DFT results

Q: What does DFT (PBEsol) give for the band of the bend of OH bonded to two Hf (the highest in wavenumber of 4 such; one mode per cell) at the reacting site after the step O-H* + HfCl4 → O-HfCl3* + HCl on amorphous HfO<sub>2</sub> with 6.7 OH/nm² (simulation cell of 1.2 nm²) (remark: not checked against measurements; one small patch, and a learned potential made the glass; the product may have lower forms)?
A: The IR intensity per cell with the field normal to the surface is 12 km/mol.

Q: What does DFT (PBEsol) give for the band of the O-H stretch of hydrogen-bonded OH bonded to Si (mixed with the O-H stretch of weakly hydrogen-bonded OH bonded to Hf and Si; the higher in wavenumber of 2 such; one mode per cell) at the reacting site after the step O-HfCl3* + glycol → O-HfCl2(OCH2CH2OH)* + HCl (earlier: HfCl4 binds at O-H and loses Cl as HCl) on SiO<sub>2</sub>(101) (α-cristobalite, 4.9 single silanols/nm²) (simulation cell of 1.6 nm²) (remark: not checked against measurements; another conformer than in r2SCAN+rVV10; the product may have lower forms)?
A: The IR intensity per cell with the field normal to the surface is 280 km/mol.

Task: estimate the r2SCAN+rVV10 result for the band of the antisymmetric Si-C stretch of CH3 bonded to Si (mixed with the rock of CH3 bonded to Si; one mode per cell) at the reacting site after the step O-H* + SiMe2(NMe2)2 → O-SiMe2(NMe2)* + HNMe2 on hydroxylated α-Al2O3(0001), with 15.3 bridging OH per nm² (1.4 nm² cell) (remark: not checked against measurements; the product may have lower forms).
Answer: IR intensity per cell with the field normal to the surface 3.4 km/mol

Q: What does rev-vdW-DF2 give for the band of the skeletal bend at C bonded to O and W (mixed with the skeletal bend at W bonded to five C and four Ru; the higher in wavenumber of 2 such; 5 modes per cell) at the reacting site before the step W(CO)5* → W(CO)4* + CO* (earlier: W(CO)6 dissociates at its bond to CO) on clean (0001) surface of ruthenium (simulation cell of 1.0 nm²) (remark: not checked against measurements)?
A: The IR intensity per cell with the field normal to the surface is 22 km/mol.

Task: estimate the DFT (PBEsol) result for the band of the bend of CH bonded to two C and Ru (mixed with the C-C stretch of CH bonded to two C and Ru; wag of CH2 bonded to two C; the highest in wavenumber of 5 such; one mode per cell) at the reacting site after the step Si-H* + Ru(EtCp)(dmpd) → Si-Ru(EtCp)* + Hdmpd (dmpd = 2,4-dimethylpentadienyl) on H-passivated Si(100)-2×1 surface made up of H–Si–Si–H dimers (simulation cell of 1.2 nm²) (remark: not checked against measurements; the product may have lower forms; rough, from few k-points).
Answer: infrared band strength per cell, summed over the two in-plane axes 9.5 km/mol

Task: estimate the rev-vdW-DF2 result for the band of the Si-N stretch of NH2 bonded to Si (one mode per cell) at the reacting site before the step N-Hf(NH2)(NMe2)2* + NH3 → N-Hf(NH2)2(NMe2)* + HNMe2 (earlier: Hf(NMe2)4 binds at N-H and loses NMe2 as HNMe2, then NH3 replaces the grafted group's NMe2 with NH2, releasing HNMe2) on β-Si<sub>3</sub>N<sub>4</sub>(0001) with 6.0 NH<sub>2</sub>/nm² and 6.0 NH/nm² (simulation cell of 1.5 nm²) (remark: not checked against measurements).
Answer: IR intensity per cell with the field normal to the surface 6.7 km/mol

Q: What does r2SCAN+rVV10 give for the band of the wag of SiH2 bonded to two O (one mode per cell) at the reacting site after the step O-SiH2(NEt2)* + H2O → O-SiH2(OH)* + HNEt2 (earlier: SiH2(NEt2)2 binds at O-H and loses NEt2 as HNEt2) on amorphous InGaZnO<sub>4</sub> with 6.9 OH/nm² (simulation cell of 1.2 nm²) (remark: not checked against measurements; one small patch, and a learned potential made the glass; the product may have lower forms)?
A: The IR intensity per cell with the field normal to the surface is 0.4 km/mol.

Task: estimate the r2SCAN+rVV10 result for the band of the antisymmetric Mo-Cl stretch of Cl bonded to Mo and W (one mode per cell) at the reacting site before the step MoCl4* → MoCl3* + Cl* (earlier: MoCl5 dissociates at its bond to Cl) on bare W(110) (1.1 nm² cell) (remark: not checked against measurements).
Answer: IR intensity per cell with the field normal to the surface 0.0 km/mol

Q: What does r2SCAN+rVV10 give for the band of the torsion of CH3 bonded to N (mixed with the skeletal bend at Hf bonded to three N and two O; 3 modes per cell) at the reacting site after the step O-H* + Hf(NMe2)4 → O-Hf(NMe2)3* + HNMe2 on AlN(10-10) surface with each top-layer Al capped by one OH and each top-layer N by one H (simulation cell of 0.9 nm²) (remark: not checked against measurements; noisy force constants; the product may have lower forms; less sure, as it couples to atoms that were held)?
A: The IR intensity per cell with the field normal to the surface is 9.6 km/mol.

Q: What does DFT (PBEsol) give for the band of the O-H stretch of weakly hydrogen-bonded OH bonded to three La (the lower in wavenumber of 2 such; one mode per cell) at the reacting site before the step O-HfCl3* + H2O → O-HfCl2(OH)* + HCl (earlier: HfCl4 binds at O-H and loses Cl as HCl) on hydroxylated (0001) face of La<sub>2</sub>O<sub>3</sub> in the hexagonal phase with an areal density of 10.0 OH per nm² (simulation cell of 1.2 nm²) (remark: not checked against measurements; one of several forms of this termination)?
A: The IR intensity per cell with the field normal to the surface is 43 km/mol.

Task: estimate the DFT (PBEsol) result for the band of the Ga-N stretch of NH2 bonded to Ga (mixed with the antisymmetric Ga-N stretch of NH bonded to three Ga; 6 modes per cell) on GaN(10-10), with one NH2 on each top Ga and one H on each top N (1.0 nm² cell) (remark: not checked against measurements).
Answer: IR intensity per cell with the field normal to the surface 95 km/mol

Task: estimate the DFT (PBEsol) result for the band of the skeletal bend at CH bonded to two C and Ir (mixed with the Ir-C stretch of CH bonded to two C and Ir; the 2nd highest in wavenumber of 4 such; one mode per cell) at the reacting site after the step RuCp2 → Ru(C5H5)* + C5H5* on bare Ir(111) (1.0 nm² cell) (remark: not checked against measurements; the product may have lower forms).
Answer: IR intensity per cell with the field normal to the surface 0.0 km/mol

Task: estimate the DFT (PBEsol) result for the band of the antisymmetric deformation of CH3 bonded to N (4 modes per cell) at the reacting site before the step SiMe3* → SiMe2* + Me* (earlier: SiMe3(NMe2) dissociates at its bond to NMe2) on bare Al(111) (1.1 nm² cell) (remark: not checked against measurements).
Answer: IR intensity per cell with the field normal to the surface 6.7 km/mol

Q: What does r2SCAN+rVV10 give for the band of the Hf-Cl stretch of Cl bonded to Hf (one mode per cell) at the reacting site before the step O-H* + O-HfCl3* → (O)2HfCl2* + HCl (earlier: HfCl4 binds at O-H and loses Cl as HCl) on hydroxylated m-ZrO<sub>2</sub>(-111) surface at a bridging OH coverage of 4.5 nm⁻² (simulation cell of 1.3 nm²) (remark: not checked against measurements; less sure, as it couples to atoms that were held)?
A: The IR intensity per cell with the field normal to the surface is 12 km/mol.

Task: estimate the DFT (PBEsol) result for the band of the O-H stretch of weakly hydrogen-bonded OH bonded to Mo and Si (2 modes per cell) at the reacting site after the step O-H* + MoO2Cl2 → O-MoO2Cl* + HCl on 4H-SiC(0001) with 1 ML of OH atop the surface Si atoms (simulation cell of 1.0 nm²) (remark: not checked against measurements; an idealized termination; the product may have lower forms; rough, from few k-points).
Answer: infrared band strength per cell, summed over the two in-plane axes 840 km/mol